First-principles data

Within DFT-r2SCAN, Mg$_{3}$ZnSe$_{4}$ (No. 31) is found to have a formation energy from the elements of -1.31 eV/atom. Within DFT-r2SCAN, the (100) surface of FeSi3 (P21/m) (no spin) is found to have a vacuum work function of 4.81 eV. Cu2HgSnTe2S2 (C2) was studied in DFT-HSE06, where its calculated E$_{g}$^dir equals 0.56 eV. NaMn2Cl6 (C2/m) was studied in DFT-r2SCAN, where its shear modulus of elasticity equals 12 GPa and its elastic modulus equals 31 GPa. Sc$_{5}$Co$_{4}$Ag (No. 123) was studied in DFT-r2SCAN, where its magnetic moment per atom equals 0.00 μB/atom. Within HSE06, with r2SCAN's spin-orbit correction, stannite Cu$_{2}$CdSiTe$_{4}$ is found to have a calculated bandgap of the photodiode absorber of 1.16 eV. Within DFT-r2SCAN, ZrFeAl (Amm2) is found to have a compression modulus of 123 GPa. MnIrO$_{4}$ (No. 109) was studied in DFT-r2SCAN, where its crystal density equals 8.66 g/cc, its decomposition energy ΔE$_{d}$ (compound minus competing phases) equals 18 meV/atom and its atomization energy per atom equals 5.08 eV/atom.